Simulation summary

## (10-10)-oriented IrPt₂ surface in P-3m1, 12.0 Å film
DFT (PBEsol) results
surface energy per unit area: 2.31 J/m²

## (1 1 0)-oriented TiSnS₂Se₂ surface in Imm2, 10.2 Å film
DFT (PBEsol) results
surface energy per unit area: 0.28 J/m²

## (1 1 0)-oriented TaW surface in Fd-3m, 4.5 Å film
r2SCAN meta-GGA results
surface energy per unit area: 2.97 J/m²

## (11-20)-oriented LaZrPd₂Sb₂ surface in P-3m1, 9.1 Å film
HSE12 results
remark: doubtful: it includes the strain energy of another functional's geometry
surface energy per unit area: 1.16 J/m²

## (1 1 0)-oriented AgCu₉ surface in P4/m, 12.2 Å film
EAM (force field) results
surface energy per unit area: 1.53 J/m²

## (0 0 1)-oriented IrIn₂O₆ surface in Pnnm, 13.1 Å film
optB88-vdW results
remark: doubtful: it includes the strain energy of another functional's geometry
surface energy per unit area: 1.46 J/m²

## (0 1 0)-oriented Sc₂WBiO₈ surface in Cmmm, 3.4 Å film
DFT (PBEsol) results
surface energy per unit area: 0.95 J/m²

## (1 1 0)-oriented V₃Al surface in P4/mmm, 10.8 Å film
HSE06 hybrid DFT results
remark: doubtful: it includes the strain energy of another functional's geometry
surface energy per unit area: 2.60 J/m²

## Cu2GeTe3 in Imm2, (010) surface, 12.6 Å film
GAM results
remark: doubtful: it includes the strain energy of another functional's geometry
surface energy per unit area: 0.17 J/m²

## (1 0 0)-oriented Pt₄CuSn surface in C2/m, 6.6 Å film
HSE06 hybrid DFT results
remark: doubtful: it includes the strain energy of another functional's geometry
surface energy per unit area: 1.46 J/m²

## (10-10)-oriented Hf₃Rh₂NiGa₃ surface in P-62m, 6.1 Å film
SOGGA results
remark: doubtful: it includes the strain energy of another functional's geometry
surface energy per unit area: 2.43 J/m²

## Cd3STe2 in Imm2, (100) surface, 11.1 Å film
DFT-LDA results
remark: doubtful: it includes the strain energy of another functional's geometry
surface energy per unit area: 0.36 J/m²

## (10-10)-oriented LaPdCd surface in P-62m, 6.6 Å film
r2SCAN meta-GGA results
surface energy per unit area: 1.13 J/m²

## (1 0 0)-oriented Ta₃Pd surface in Cmmm, 3.4 Å film
EAM (force field) results
surface energy per unit area: 2.30 J/m²

## MgYAu2 in P4/mmm, (110) surface, 9.6 Å film
DFT-LDA results
remark: doubtful: it includes the strain energy of another functional's geometry
surface energy per unit area: 1.05 J/m²

## (10-11)-oriented Ta₇Ni₆ surface in R-3m, 4.2 Å film
r2SCAN meta-GGA results
surface energy per unit area: 2.95 J/m²

## (0 1 0)-oriented Ti₅Sb surface in Cmmm, 19.5 Å film
r2SCAN+SOC results
surface energy per unit area: 2.25 J/m²

## (1 0 0)-oriented Co₂PtNi surface in I4/mmm, 5.4 Å film
PET-OMat-S (machine-learned potential) results
surface energy per unit area: 2.35 J/m²

## ZrCoSi in Pnma, (010) surface, 7.6 Å film
DFT (PBEsol) results
surface energy per unit area: 2.68 J/m²

## (1 1 0)-oriented HgGeSb₂ surface in I-42d, 11.2 Å film
r2SCAN meta-GGA results
surface energy per unit area: 0.41 J/m²

## (1 0 0)-oriented KAg₂PSe₄ surface in I-42m, 3.4 Å film
MS0 results
remark: doubtful: it includes the strain energy of another functional's geometry
surface energy per unit area: 0.15 J/m²

## (1 1 0)-oriented Au₄Si surface in I-42m, 8.0 Å film
PET-MAD-S 1.6 (machine-learned potential) results
surface energy per unit area: 0.85 J/m²

## (10-10)-oriented Sc₃Ru₃BP₂ surface in P-62m, 22.6 Å film
r2SCAN meta-GGA results
surface energy per unit area: 2.18 J/m²

## (11-20)-oriented Rb₂LiIrH₆ surface in P-3m1, 5.9 Å film
PET-OMat-S+D3(BJ) (machine-learned potential) results
surface energy per unit area: 0.42 J/m²

## Y5AsSb4 in I4/mmm, (001) surface, 15.1 Å film
SevenNet-0 (machine-learned potential) results
surface energy per unit area: 0.55 J/m²

## Pt2AuZn3 in P4/mmm, (110) surface, 8.0 Å film
r2SCAN meta-GGA results
surface energy per unit area: 1.49 J/m²

## (11-20)-oriented LiReO₃ surface in R3c, 7.6 Å film
DFT (PBEsol) results
surface energy per unit area: 1.30 J/m²

## (1 1 0)-oriented Sr₂InSn surface in Fm-3m, 11.3 Å film
HSE06 hybrid DFT results
remark: doubtful: it includes the strain energy of another functional's geometry
surface energy per unit area: 0.49 J/m²

## (11-20)-oriented TiNb₃C₃ surface in R3m, 4.6 Å film
MACE-MPA-0 (machine-learned potential) results
surface energy per unit area: 2.74 J/m²

## (10-10)-oriented BaPdAg₂In₄ surface in R-3m, 6.7 Å film
r2SCAN meta-GGA results
surface energy per unit area: 0.75 J/m²

## (0 1 0)-oriented ordered Hf₀.₅ZrTi₀.₅N surface in Amm2, 15.2 Å film
mBEEF results
remark: doubtful: it includes the strain energy of another functional's geometry
surface energy per unit area: 2.22 J/m²

## (1 1 0)-oriented NbCuAl surface in I4mm, 4.1 Å film
PET-OMat-S (machine-learned potential) results
surface energy per unit area: 1.69 J/m²